First-principles data

We ran r2SCAN on r2SCAN+rVV10 geometries on an O atom (in C5H6F3O2; bonded to H and C; donating an H bond to O) of reacted trifluoroacetylacetone (enol) (turned into C5H6F3O2 (with H from the slab, on Si)) on Si(100)-(2×1):H with H–Si–Si–H dimers (coverage 0.85 × 10¹⁴ cm⁻²) (remark: other products may be lower) and found that its Bader charge on O in the ground state is -1.22 e, its q_Bader(O) with the core hole (hole charge included) is -0.73 e and its increase in the adsorbate's Bader electron population with the core hole (an overestimate of the charge transfer) is 0.10. We ran DD-RSH-CAM on a hydrogen-on-tellurium substitution in alpha-germanium(II) telluride and found that its minimum H–Ge interatomic distance in charge state -1 is 1.68 Å and its off-center displacement of H (charge state -1) is 1.24 Å.